Computed values

| Compound | Symmetry | System | Theory | Remark | Result |
|---|---|---|---|---|---|
| reaction Ru(acac)2(CO)* → Ru(acac)2* + CO* on Al-terminated RuAl(100) | - | acac: acetylacetonate | r2SCAN+rVV10//rev-vdW-DF2 | this method puts whole depositions too far uphill | reaction energy (each species adsorbed separately) 0.99 eV |
| magnesium at the Σ5 (210)[001] symmetric tilt grain boundary in bcc molybdenum | - | solute concentration at the boundary of 1 atom/0.89 nm² | DFT-r2SCAN | not checked against measurements | free-surface segregation energy from a substitutional site in bulk Mo (negative if bound) (solute left where the cleavage finds it) -1.33 eV |
| wurtzite Al<sub>0.67</sub>Sc<sub>0.33</sub>N(0001) film sandwiched between two Al(111) electrodes under short-circuit boundary conditions | - | 12 cation layers, ordered zigzag chains of the minority cation, mismatch taken up by straining the fcc Al, abrupt interfaces, no domain walls | RPBE on r2SCAN+rVV10 geometries | not checked against measurements; an electrode reconstructed | out-of-plane electric field in the film (negative if it opposes the polarization) 0.7 MV/cm |
| alpha-quartz SiO2 | P3221 | interstitial C, charge +2, atom: O with 1 C at 1.28 Å and 1 Si at 1.73 Å, 1.3 Å from the defect | r2SCAN ΔSCF | such values missed their lab check; metastable, as the same atoms form a lower defect | core-level O 1s binding-energy shift (relative to the perfect crystal) 3.76 eV; initial-state part of the O 1s shift (relative to the perfect crystal) 4.17 eV; final-state (screening) part of the O 1s shift (relative to the perfect crystal) -0.41 eV |
| amorphous ZrF4 | - | reaction ZrCl4* → Zr vacancy + ZrCl4(g) at a top Zr atom (originally bonded to 6 F), 1.39 nm² cell | ωB97M-V//r2SCAN+rVV10 | not checked against measurements; a state may be metastable; one site of one small amorphous model | desorption energy of the etch product 1.49 eV |
| monoclinic (P21/c) ZrO2 with Co on 6.25% of the cation sites and compensating vacancies on 3.12% of the O sites | - | stress-free, one quasi-random Zr30Co2O62 cell | HSE06 on r2SCAN+rVV10 geometries | not checked against measurements | highest filled level relative to the polar Pca21 phase's (aligned at the anions) 0.02 eV; lowest empty level relative to the polar Pca21 phase's (aligned at the anions) 0.16 eV |
| 4H-SiC | P6<sub>3</sub>mc, no. 186 | nearest-neighbor H<sub>i</sub>–Ge<sub>Si</sub> pair, 4H polytype, charge 0, spin 1/2, on the quasi-cubic site of Si, about Cs symmetry, nucleus: Ge with 4 C at 1.95 to 1.96 Å, part of the defect, 2.5 Å from the atom with the most spin | PBEsol on HSE06 geometries | this charge is never the stable one; the isotropic part lacks core polarization | isotropic ⁷³Ge hyperfine coupling a -5.38 MHz; axial ⁷³Ge hyperfine coupling b (A∥ = a + 2b) -0.37 MHz |
| an O vacancy with added Cl near the interface of amorphous SiO2 on amorphous InGaZnO4 | - | 0.3 Å into the amorphous SiO2 from interface 1 | DFT-HSE06 | one site in one model; a nearby site is lower; a lower state of another sort isn't counted; not checked against measurements | passivation reaction energy (negative if exothermic) exchanging atoms with Cl2 molecules (Fermi level at mid-gap of amorphous InGaZnO4) -0.46 eV; passivation reaction energy (negative if exothermic) from HCl, releasing 1/2 H2 (Fermi level at mid-gap of amorphous InGaZnO4) 0.52 eV |
| amorphous In-Ga-Zn oxide (In:Ga:Zn = 2:1:3) | - | Zn atom (bonded to 4 O; 3.39 Å from the defect) at interstitial H (charge -1; as H on metal; nearest metals Ga at 1.6 Å, Ga at 2.0 Å, Zn at 2.6 Å, Zn at 3.1 Å and In at 3.3 Å) | LAK on r2SCAN geometries | such values missed their lab check; a learned potential made the glass; usually not the lowest form at this charge | quadrupole coupling C_Q of ⁶⁷Zn 16.2 MHz |
| cubic AuAl<sub>2</sub> | Fm-3m, no. 225 | F<sub>i</sub>, ground-state configuration, F adjacent to 2 Al | DFT-r2SCAN | - | Bader charge of F -0.97 e; Bader volume of F 11.8 Å³ |
| the reaction NHN* → NH* + N* on Ir(111) | - | - | RPBE//rev-vdW-DF2 | not checked against measurements | reaction energy (each species adsorbed separately) -1.02 eV |
| orthorhombic CaPdIn<sub>4</sub> | Cmcm, no. 63 | geometry optimized at the r²SCAN level, axis convention a < c < b | DFT-r2SCAN | - | ballistic conductance per area (across the (001) plane) 0.443 ×10¹⁵ S/m²; ballistic conductance per area (across the (100) plane) 0.521 ×10¹⁵ S/m²; ballistic conductance per area (across the (010) plane) 0.389 ×10¹⁵ S/m²; ballistic conductance per area (across the (110) plane) 0.518 ×10¹⁵ S/m²; ballistic conductance per area (across the (101) plane) 0.500 ×10¹⁵ S/m²; ballistic conductance per area (across the (011) plane) 0.449 ×10¹⁵ S/m² |
| rhombohedral ZnInGaO<sub>4</sub> | R3m, no. 160 | B<sub>O</sub>, Wyckoff 3a site with 3 Ga neighbours, mean distance 1.91 Å, chemical potentials set to the elemental phases | rev-vdW-DF2 with HSE06 band edges | a lower state may be missing; not checked against measurements | formation energy with Fermi level in mid gap 1.68 eV; most stable charge with Fermi level in mid gap 3 e |
| Si<sub>2</sub>N<sub>2</sub>O in non-crystalline form | - | reaction Si-O + H2O → Si-OH + H-O of one molecule with one Si-O bond, representative scissile bond of 1.64 Å, attacked Si center bearing 1 O and 3 N, departing O 2-fold coordinated by Si with a bond angle of 128° | r2SCAN+rVV10 | a learned potential made the glass; the attacked bond doesn't fully break | computed gap of the cell at Γ (at the transition state) 3.47 eV; computed gap of the cell at Γ (in the product) 3.60 eV |
| slab model of the orthorhombic Pca21 HfO<sub>2</sub> (011) surface (free-standing, 8 cation layers) | - | [001] polar axis, nitrogen replacing surface oxygen, 1 × (2 N for 3 O) per face per 37 Å² | HSE06 on r2SCAN+rVV10 geometries | not checked against measurements; the k-mesh can miss a band edge | ionisation energy (polarization's positive face) 4.78 eV; ionisation energy (polarization's negative face) 6.03 eV; electron affinity (polarization's positive face) 1.58 eV; electron affinity (polarization's negative face) 2.83 eV; computed band gap (counting any surface states) 3.20 eV |
| MoOCl<sub>2</sub> adsorbed on the Si-terminated Mo<sub>5</sub>Si<sub>3</sub>(110) surface | - | - | detailed balance with unit sticking on rev-vdW-DF2 | this method missed its lab check on binding energies | log10 of the desorption rate constant in s⁻¹ (200 °C) -22.6; log10 of the desorption rate constant in s⁻¹ (300 °C) -15.2; log10 of the desorption rate constant in s⁻¹ (400 °C) -10.1 |